| formula | space group | case | method | remark | result |
|---|---|---|---|---|---|
| Sr$_3$Hf$_2$O$_7$ | Ccce, orthorhombic | - | r2SCAN | - | shortest Hf–O bond length 2.07 Å; shortest Sr–O bond length 2.45 Å |
| Sc$_3$SbTe$_2$ | Immm, orthorhombic | - | r2SCAN+rVV10 | - | root-mean-square displacement of Sc along one axis at 0 K 0.053 Å; root-mean-square displacement of Sb along one axis at 0 K 0.038 Å; root-mean-square displacement of Te along one axis at 0 K 0.038 Å |
| RhSi$_2$O(PO$_4$)$_3$ | P321, trigonal | - | r2SCAN | - | highest polar LO phonon frequency 1289 1/cm |
| K$_2$SnAs$_2$S$_6$ | P$\bar{3}$, trigonal | - | r2SCAN+SOC | - | intrinsic σ/τ along the a axis at 900 K 0.0022 ×10¹⁸ per Ω m s; intrinsic σ/τ along c at 900 K 0.00055 ×10¹⁸ per Ω m s |
| calcite-type AlBO$_3$ | - | - | r2SCAN | - | average static dielectric constant 8.1; mean polar optical phonon energy 108 meV; ⟨ħω_ph⟩ 76 meV |
| Mg$_6$HfO$_8$ | Fm$\bar{3}$m, cubic | - | HSE06 | - | ion-clamped dielectric constant 3.09; refr. index 1.76; optical anisotropy Δn 0.000; reflectance R (hν < E$_g$) 0.076; α$_{el}$ 15.4 Å³ per formula unit |
| orthorhombic AgAlO$_2$ | - | - | r2SCAN | signs depend on the cell's orientation | piezoelectric charge constant (d$_{15}$) -2.6 pC/N; piezoelectric charge constant (d$_{24}$) -11.2 pC/N; piezoelectric charge constant (d$_{31}$) -5.0 pC/N; piezoelectric charge constant (d$_{32}$) -4.0 pC/N; piezoelectric charge constant (d$_{33}$) 7.9 pC/N |
| Ta$_2$O$_5$ | Cm, monoclinic | holes | r2SCAN+SOC | - | thermopower S with 1e+18 carriers/cm³ at 300 K 707 uV/K; thermopower S with 1e+19 carriers/cm³ at 300 K 509 uV/K; thermopower S with 1e+20 carriers/cm³ at 300 K 315 uV/K; thermopower S with 1e+21 carriers/cm³ at 300 K 142 uV/K |
| laurionite-type Pb(OH)Br | - | holes | HSE06+SOC | - | thermopower S with 1e+18 carriers/cm³ at 600 K 716 uV/K; thermopower S with 1e+19 carriers/cm³ at 600 K 517 uV/K; thermopower S with 1e+20 carriers/cm³ at 600 K 320 uV/K; thermopower S with 1e+21 carriers/cm³ at 600 K 136 uV/K |
| SrZrV$_2$O$_8$ | C2/m, monoclinic | conduction electrons | HSE06+SOC | - | thermopower S with 1e+18 carriers/cm³ at 300 K -535 uV/K; thermopower S with 1e+19 carriers/cm³ at 300 K -339 uV/K; thermopower S with 1e+20 carriers/cm³ at 300 K -159 uV/K; thermopower S with 1e+21 carriers/cm³ at 300 K -34 uV/K |
| Na$_2$MgSn | P6$_3$/mmc, hexagonal | T = 300 K | r2SCAN | - | lattice thermal conductivity (κ$_l$) along [100] 2.9 W/(m K); κ$_L$,b 2.9 W/(m K); c-axis phonon thermal conductivity k$_{ph}$ 1.5 W/(m K) |
| YSbSe$_3$ | P2$_1$/m, monoclinic | - | r2SCAN+rVV10 and r2SCAN | - | strongest IR peak position 163 1/cm; maximum IR mode intensity 397 km/mol; total integrated IR intensity 1597 km/mol; highest polar LO phonon frequency 230 1/cm |